First-principles data

crystal, symmetry, case, method, remark, result, experiment
alpha-Fe2O3, -, -, optB88-vdW+SOC, -, total magnetic moment per atom 1.20 μ_B/atom, "saturation moment per atom = 0.002 μB (α (hematite), in a saturating field, along perpendicular to [111], weak ferromagnetic moment of canted antiferromagnet)"
orthorhombic Ba2In2O5, -, (001) in-plane biaxial strain of -0.5%, r²SCAN, doubtful, direction-averaged hole mass m_h (harmonic mean) 0.716 m_e, -
In2AlN2As, P3m1, -, PET-OMAD-S (machine-learned potential), -, elastic stiffness c44 20.47 GPa; polycrystalline Poisson's ratio ν (Hill average) 0.386; empirically estimated Vickers hardness 3.703 GPa; polycrystalline P-wave velocity 4.798 km s⁻¹; shear sound speed (polycrystalline) 2.068 km s⁻¹; θ_D^el 268.7 K, -
IrAgPtNiAl4, Pmmm, -, HSE, -, mean atomic volume 14.0 Å^3/atom, -
Sr3As2O4Te2, R-3m, -, rVV10, -, crystal density 5.452 g/cm^3; avg. NN distance r_NN 2.612 Å; lattice parameter along the a axis 3.750 Å; c-axis length 54.90 Å; mean distance d_avg of the 6 nearest atoms from the As site 2.659 Å, -
BaPb3O4, P-62c, -, HSE, doubtful: it includes the strain energy of another functional's geometry, formation energy -1.52 eV/atom, -
Cd3Pb5O8, Cm, on the lattice of Sr3Pb5O8, GW (G0W0 from r2SCAN), -, calculated bandgap energy 2.41 eV, -
AgAuAl, Cmcm, -, TM, -, average DOS within approximately ±0.4 eV of the Fermi level 0.245 states/eV per atom, -